Within HSE06-D3(BJ)//r2SCAN+rVV10, the etch step *OH + *OH → *O + H2O(g) (H2O forming from OH and a neighbouring OH; once the site has reacted with 2 HBr) on bare bixbyite In2O3(111) (1.78 nm² cell) (remark: not checked against measurements; the initial surface may have a lower form) is found to have an activation barrier of 1.50 eV.
Within rev-vdW-DF2//r2SCAN+rVV10, the reaction NH3(g) → NH2* + H* (dissociative adsorption; NH2 goes to the Ge atom and H to the Sn atom) at the two atoms of one dimer (bare Ge and bare Sn) on 2×1-reconstructed Ge(001), otherwise H-terminated (2.56 nm² slab cell) (remark: r2SCAN+rVV10 missed its lab check on barriers) is found to have an activation barrier (from the adsorbed state) of 1.62 eV, a transition-state energy (relative to the separated reactants) of 0.64 eV and a reverse barrier of 1.01 eV.
The etch step (*N)2(*NH)SiF + HF(g) + HF(g) → (*N)(*NH)SiF2 + *NH + HF(g) (HF breaking the Si-N back bond (to *N), with a second HF as the proton's relay) on (0001) surface of β-Si₃N₄ terminated by F (6.0 nm⁻²) and NH (6.0 nm⁻²) (periodic slab with a lateral area of 1.50 nm²) was studied in HSE06-D3(BJ)//r2SCAN+rVV10 (remark: r2SCAN+rVV10 missed its lab check on barriers; the saddle may be that of another motion), where its activation barrier (from the adsorbed state) equals 1.00 eV, its transition-state energy (relative to the separated reactants) equals 0.38 eV and its overall barrier (largest rise from any state to a later one, desorption included) equals 1.00 eV.
The reaction NH3(g) + CH3* → NH2* + CH4(g) (exchange with a surface group; the molecule's H atom bonds to the surface group's C atom, and the rest of the molecule stays on the surface) at a surface Ga atom on otherwise clean GaN(101̄0) with one Sc placed in the nearest top site of like kind that is not bonded to the site (H bonded to a neighbouring N, A = 1.32 nm² per cell) was studied in HSE06-D3(BJ)//r2SCAN+rVV10 (remark: not checked against measurements; the barrier may be largely the molecule's release from another site), where its activation barrier (from the adsorbed state) equals 1.64 eV, its transition-state energy (relative to the separated reactants) equals 0.04 eV and its reverse barrier (from the adsorbed products) equals 1.52 eV.
Within rev-vdW-DF2//r2SCAN+rVV10, the reaction O-H* + Si2Cl6 → O-Si(SiCl3)Cl2* + HCl (first ligand exchange; SiCl3 = trichlorosilyl) on 4H-SiC(0001), with one OH on each top Si atom (0.98 nm² cell) (remark: r2SCAN+rVV10 missed its lab check on barriers; on the hexagonally stacked one of this polytype's two terraces) is found to have an activation barrier (from the adsorbed state) of 1.62 eV, a transition-state energy (relative to the separated reactants) of 1.15 eV, a reverse barrier (from the adsorbed products) of 1.42 eV and an overall barrier (largest rise from any state to a later one, desorption included) of 1.62 eV.
Within HSE06-D3(BJ)//r2SCAN+rVV10 with a ωB97M-V cluster correction, the reaction BCl3(g) → BCl2* + Cl* (dissociative adsorption) at two bonded surface atoms (bare Ge and bare Ge) on otherwise hydrogen-covered germanium (110) surface (1.36 nm² slab cell) (remark: r2SCAN+rVV10 missed its lab check on barriers; a barrierless path may exist) is found to have an activation barrier (from the adsorbed state) of 0.13 eV, a transition-state energy (relative to the separated reactants) of -0.33 eV, a reverse barrier of 1.28 eV and an overall barrier (largest rise from any state to a later one) of 0.13 eV.
The reaction ZnEt2 → ZnEt* + Et* (dissociative adsorption) on m-HfO₂(1̄11) surface, adsorbate-free (periodic cell with a 1.31 nm² cross section) was studied in HSE06-D3(BJ)//r2SCAN+rVV10 (remark: r2SCAN+rVV10 missed its lab check on barriers; a higher saddle may lie on the way; a lower path may exist), where its activation barrier (from the adsorbed state) equals 0.64 eV, its transition-state energy (relative to the separated reactants) equals -1.03 eV, its reverse barrier equals 0.12 eV and its overall barrier (largest rise from any state to a later one) equals 0.64 eV.
Within RPBE//r2SCAN+rVV10, the reaction Y-O-H* + TiCl4 → Y-O-TiCl3* + HCl (next cycle's ligand exchange; following O-H* + YCp3 → O-Y(C5H5)2* + CpH and then O-Y(C5H5)2* + H2O → O-Y(C5H5)(OH)* + CpH and then O-Y(C5H5)(OH)* + H2O → O-Y(OH)2* + CpH; the grafted Y is bonded to three O and one OH of the surface) on hydroxylated α-cristobalite SiO₂(101) (single silanols, 4.9 OH/nm²) (periodic cell with a 1.63 nm² cross section) (remark: r2SCAN+rVV10 missed its lab check on barriers; a surface group had already gained or lost an atom, unlike in the equation; the starting fragment isn't quite the equation's) is found to have an activation barrier (from the adsorbed state) of 0.54 eV, a transition-state energy (relative to the separated reactants) of -0.26 eV, a reverse barrier (from the adsorbed products) of 0.27 eV and an overall barrier (largest rise from any state to a later one, desorption included) of 0.54 eV.